First-principles data

[DFT-HSE06] monoclinic MnOF₂ in P2₁/c, No. 14, (0 1 0) surface plane, t_film = 12.3 Å: net moment = 1.00 μB per atom
[PET-OMat-S (machine-learned potential)] Fe3CoPd4Mn4Ni4 in P2/m: shear modulus (Hill average) = 52.78 GPa, Young's modulus (Hill average) = 135.0 GPa, highest zone-centre vibration of the computed cell = 288.4 cm⁻¹, energy of mixing from CoPdMnNi and FePdMnNi in the R-3m structure = -7.427 meV/atom, Poisson's ratio (Hill average) = 0.279, longitudinal speed of sound in a polycrystal = 4.379 km/s
[r²SCAN+rVV10] tetragonal RuCo₂CuAl₄ in I4/mmm, No. 139: density of states within about 0.2 eV of the Fermi level = 0.306 states/eV per atom
[PET-OMat-S (machine-learned potential)] tetragonal Hf₃ZrTi₄Pd₄ in I4mm, No. 107: transverse speed of sound in a polycrystal = 2.276 km/s, elastic Debye temperature = 290.2 K
[WC] VCr₄Al, (101) surface slab, thickness ≈ 8 Å, Fe substituted for the outermost Cr (remark: doubtful): net moment = 0.38 μB per atom
[DFT-r2SCAN] CaAu2In2 in P-1, Tl substituting for In (5-fold site), 1 in 12: density of states within about 0.4 eV of the Fermi level = 0.300 states/eV per atom
[SCAN+rVV10] orthorhombic RbBeF₃ in P2₁2₁2₁, No. 19, (0 0 1) surface plane, t_film = 12.5 Å (remark: doubtful: it includes the strain energy of another functional's geometry): surface energy = 0.20 J/m²
[BEEF-vdW] monoclinic CoCu₂Al in C2/m, No. 12: density of states within about 0.2 eV of the Fermi level = 0.536 states/eV per atom, mean Fermi velocity = 3.967 10⁵ m/s, spin polarisation near the Fermi level = -24.65 %, largest spin moment on one atom = 0.678 μB
[DFT-PBEsol] rhombohedral NiCuF₆ in R-3, No. 148: energy of formation = -1.48 eV per atom
[HISS] ZnSe (zinc monoselenide): theoretical widest gap near the Fermi level = 2.865 eV, theoretical gap between filled and empty levels = 2.865 eV [expt.: band gap = 2.7 eV (zincblende, 298 K)]
[EAM (force field)] Mg2Pd2Ag9Au3 in Amm2: volume = 17.1 Å³ per atom
[DFT-PBEsol] monoclinic Hf₂Nb₃TiC₆ in C2/m, No. 12, (1 1 0) surface plane, t_film = 9.0 Å: surface energy = 2.68 J/m²